First-principles data

α-Al2O3 (R-3c), Ga on Al's site next to Si on Al's site, charge -1, atom: O with 1 Si at 1.79 Å and 2 Al at 1.82 to 1.86 Å, 1.8 Å from the defect by HSE06 ΔSCF on r²SCAN geometries (remark: such values missed their lab check) => O 1s binding energy shift with respect to the pristine bulk -0.66 eV
amorphous In-Zn oxide (In:Zn = 1:1), O atom (neighbours Zn at 1.95 Å (which has 4 O), In at 2.10 Å (6 O), In at 2.12 Å (6 O), Zn at 2.34 Å (5 O)), defect-free, quenched sample 5 by r²SCAN ΔSCF (remark: not checked against measurements; a learned potential made the glass) => O 1s core-level shift (CLS) from the mean O binding energy in the pristine film -0.09 eV
hafnium(IV) silicate (I4_1/amd, tetragonal), complex of B incorporated on the Si sublattice and La incorporated on the Hf sublattice (B_Si–La_Hf), charge 0, atom: O with 1 Si at 1.61 Å, 1 Hf at 2.16 Å and 1 La at 2.30 Å, 2.3 Å from the defect by HSE06 ΔSCF on r²SCAN geometries (remark: such values missed their lab check) => O 1s binding energy shift with respect to the pristine bulk -0.42 eV
TiN(001)/a-Al2O3/TiN(001) stack, O atom (bonded to 3 Al at 1.73 to 1.82 Å; 2.7 Å from the defect's centre; 3.8 Å into the amorphous Al2O3 from the electrode's outer plane) at interstitial O (1.9 Å into the amorphous Al2O3 from the electrode's outer plane) in a stack by r²SCAN ΔSCF (remark: atoms' shifts narrowly missed their lab check; one small model of the interface; the stack has a lower, rebuilt form; includes a wider rearrangement of the stack) => O 1s CLS vs. the same atom with the defect absent -0.41 eV
amorphous HfO2 on an amorphous InGa3Zn2O8 substrate, O atom (bonded to 1 Ga at 1.96 Å, 1 Hf at 2.02 Å and 2 Zn at 2.11 to 2.14 Å; 5.0 Å from the defect's centre; 0.3 Å into the amorphous InGa3Zn2O8 from the interface) at an O vacancy (charge +2; 1.1 Å into the amorphous HfO2 from the interface) in a stack by r²SCAN ΔSCF on HSE06 geometries (remark: atoms' shifts narrowly missed their lab check; one small model of the interface; includes a wider rearrangement of the stack) => O 1s binding energy shift relative to the average inside the defect-free amorphous InGa3Zn2O8 0.59 eV
amorphous InGaZnO4 of low density (4.75 g/cm³), O atom (of those within 4 Å) whose 1s level changes most at an O vacancy holding two H (charge 0) by HSE06 ΔSCF on r²SCAN geometries (remark: not checked against measurements; a learned potential made the glass; some sites include a lasting rearrangement of the glass) => average O 1s chemical shift from the mean oxygen binding energy in the defect-free film (10 sites) -0.12 eV, O 1s BE shift vs. the defect-free film's O mean (lowest of 10 sites) -0.89 eV, highest O 1s core-level shift among 10 sites, relative to the mean O 1s binding energy of the defect-free film 0.63 eV, 1σ of the O 1s CLS (N = 10 sites) 0.43 eV
amorphous HfO2 on monolayer WSe2, O atom (bonded to 3 Hf at 1.98 to 2.24 Å; 2.0 Å from the defect's centre; 1.4 Å into the amorphous HfO2 from the interface) at an O vacancy (charge +2; 1.5 Å into the amorphous HfO2 from the interface) in a stack by HSE06 ΔSCF on HSE06+D3(BJ) geometries (remark: atoms' shifts narrowly missed their lab check; one small model of the interface; includes a wider rearrangement of the stack) => O 1s binding energy shift relative to the average inside the defect-free amorphous HfO2 0.35 eV
p(2×2) asymmetric-dimer reconstruction of clean Ge(100), O atom (bonded to H and C; donating an H bond to O) of intact adsorbed hexafluoroacetylacetone (enol), surface concentration Γ = 0.78 nm⁻² by HSE06 ΔSCF on r²SCAN+rVV10 geometries (remark: not checked against measurements) => O 1s core-level shift (CLS) vs. O bonded to H and C in gas-phase Hhfac -3.18 eV
amorphous mixed oxide of indium, gallium and zinc in the atomic proportions 2:3:1, O atom (of a hydroxyl; neighbours Ga at 1.86 Å (which has 4 O), In at 2.11 Å (6 O); H at 1.023 Å; 1.02 Å from the defect) at interstitial H (charge +1; as a hydroxyl; nearest metals Ga at 2.3 Å, In at 2.6 Å, In at 2.7 Å, In at 2.9 Å and In at 2.9 Å) by r²SCAN ΔSCF (remark: a learned potential made the glass; without the cell's charged background, about 0.2 eV higher per unit of positive charge) => O 1s core-level shift (CLS) from the mean O binding energy in the pristine film 0.88 eV
amorphous In-Ga-Zn oxide (In:Ga:Zn = 1:2:1), O atom (neighbours Ga at 1.86 Å (which has 4 O), Zn at 2.08 Å (4 O), In at 2.15 Å (6 O), In at 2.42 Å (6 O); 2.62 Å from the defect) at an O vacancy holding one H (charge +1; as H on metal; the missing O was bonded to 1 In and 2 Ga; nearest metals Ga at 1.8 Å, In at 2.3 Å, Zn at 2.8 Å, Zn at 2.8 Å and Zn at 3.1 Å) by HSE06 ΔSCF on r²SCAN geometries (remark: not checked against measurements; a learned potential made the glass; without the cell's charged background, about 0.2 eV higher per unit of positive charge) => O 1s core-level shift (CLS) from the mean O binding energy in the pristine film -0.04 eV
β-Ga2O3 (C2/m), Li on Ga's site next to interstitial H, charge -1, on the Ga site with 4 O at 1.84 to 1.87 Å, atom: O with 1 H at 0.97 Å, 2 Ga at 1.99 Å and 1 Li at 2.05 Å, 1.0 Å from the defect by HSE06 ΔSCF on r²SCAN geometries (remark: such values missed their lab check) => O 1s BE shift referenced to the same crystallographic site in the pristine host 1.22 eV, O 1s core-level binding energy shift relative to the average over O sites in the perfect crystal 0.98 eV
amorphous Al2O3 on an amorphous InGa3Zn2O8 substrate, O atom (bonded to 1 O at 1.48 Å and 2 In at 2.07 to 2.44 Å; 2.8 Å from the defect's centre; 5.8 Å into the amorphous InGa3Zn2O8 from the other interface) at interstitial O (charge 0; 6.4 Å into the amorphous InGa3Zn2O8 from the interface) in a stack by PBEsol ΔSCF on HSE06 geometries (remark: atoms' shifts narrowly missed their lab check; one small model of the interface; includes a wider rearrangement of the stack; atoms move off their sites; a final state kept from drawing electrons into an empty level) => O 1s binding energy shift relative to the average inside the defect-free amorphous InGa3Zn2O8 1.42 eV, O 1s initial-state shift with respect to the average binding energy in the interior of the amorphous InGa3Zn2O8 without the defect 1.34 eV, screening contribution to the O 1s binding-energy shift with respect to the average inside the a-InGa3Zn2O8 without the defect 0.08 eV